1. Na2SiO3 [Cmc21]: DFT (r2SCAN) piezoelectric d coefficient for hydrostatic loading 1.4 pC/N, minimum principal strain per unit electric field along the polar axis -3.1 pC/N, highest piezoelectric charge constant in shear 7.1 pC/N, maximum thickness-shear electromechanical coupling coefficient k² 4.3 %
2. KGe3P [P3m1]: DFT (r2SCAN) cell volume per atom 24.9 A^3/atom
3. LaZnSbO [P4/nmm, #129]: r2SCAN+rVV10 signed distance to the hull of all other phases (positive above) -76 meV per atom
4. InOF (indium oxyfluoride) [Pmn2$_{1}$, #31]: r2SCAN+rVV10 with independent particles and HSE06's gap, where absorption reaches 1 per μm (remark: by direct transitions alone, 0.14 eV above the indirect gap) threshold energy hν for an absorption coefficient of 1 per micron 3.11 eV
5. Na2BeI4 [Pnma]: r2SCAN+rVV10 cell volume per atom 34.6 A^3/atom
6. RbLiCrO$_{4}$ [P31c, #159]: DFT (r2SCAN) static ε$_{r}$ 5.7
7. LiSnAs [Pca21]: DFT (r2SCAN) ρ$_{calc}$ 5.07 g/cm3, atomization energy per atom 2.93 eV per atom
8. K2NaBP2 [Immm]: DD-r2SCANH calculated band-gap energy 2.39 eV